Calculated properties

B segregated at the Σ3 (111)[1-10] symmetric tilt grain boundary in fcc Cu, substitutional at a Cu site 2.1 Å from the GB plane, one solute per 0.66 nm²
functional: r²SCAN
remark: this method missed its lab check
solute segregation energy, referenced to an interstitial site in bulk Cu (negative values favour segregation): 0.16 eV